NiAs-type MnSb (21-30) (space group P63/mmc) was studied in r2SCAN, where its specific surface energy equals 0.90 J/m².
WRuSi (012) (space group Pnma) was studied in r2SCAN, where its workfunction equals 4.58 eV.
Within PBEsol+DMFT at 600 K, paramagnetic, Li5Mn7O16 (space group P2/m) (double counting: following, bands: pbesol, kelvin: 600) is found to have a DMFT band gap in the paramagnetic phase of 1.0 eV, a maximum persistent local moment μ_loc (one Cartesian component, paramagnetic DMFT) of 3.87 μB and a maximum DMFT instantaneous local moment √⟨m_z²⟩ of 3.96 μB.
Cr2Si (space group I4/mmm) was studied in r2SCAN, where its ΔHf equals -0.07 eV per atom.
Within DD-RSH-CAM, akimotoite (MgSiO3) (space group R-3) is found to have a calculated DD-RSH-CAM Eg(min. direct) − Eg(fundamental) of 0.09 eV.
Sb4As2Te3 (space group R-3m) was studied in r2SCAN+D4, where its ΔHf equals -0.04 eV per atom.
Within r2SCAN+rVV10, ThSe2 (space group Pnma) is found to have a magnetic moment of 0.00 Bohr magnetons per atom.
Li8Mn3Sn4O15 (space group C2/m) was studied in r2SCAN+U, where its highest magnetic moment on any atom equals 4.22 μB, its μ_0M_s equals 0.00 T and its ferromagnetic stabilization energy relative to the lowest competing magnetic order equals -22 meV per magnetic atom.
BaInReO6 (space group P-6c2) was studied in r2SCANh, where its ΔHf equals -2.09 eV per atom.
Within G0W0@r2SCAN, before the exciton, HfZrO4 (space group P-4m2) is found to have a calculated G0W0 band gap without excitonic effects of 6.40 eV.
BaScCo3 (space group R3m) was studied in r2SCAN, where its magnetic moment equals 0.72 Bohr magnetons per atom.
PdS2O7 (201) (space group P-4n2) was studied in r2SCAN+rVV10 (remark: perhaps lowered by a distortion), where its specific surface energy equals 0.42 J/m².
Within r2SCAN, HfZn3 (space group Cmcm) is found to have a magnetic moment of 0.00 Bohr magnetons per atom.
FeOCl (space group Pmmn) was studied in r2SCAN+U, where its calculated minimum vertical gap between the valence and conduction bands equals 2.19 eV.
SnGeC (space group P-3m1) was studied in r2SCAN, where its average volume per atom equals 22.4 Å³ per atom.
Within r2SCAN, CrNb11N6 (space group Cm) (remark: the magnetic order is undecided) is found to have a highest magnetic moment on any atom of 2.09 μB, a μ_0M_s of 0.00 T, an unsigned degree of spin polarisation at EF of 0.00 % and a ferromagnetic stabilization energy relative to the lowest competing magnetic order of -2 meV per magnetic atom.